crystal	symmetry	case	theory	median mean free path of heat carriers [nm]	median group velocity of heat-carrying phonons [km s⁻¹]	τ_median of heat-conducting phonons [ps]
AgAl5Se8	No. 111	300 K	r²SCAN+rVV10	23	1.7	12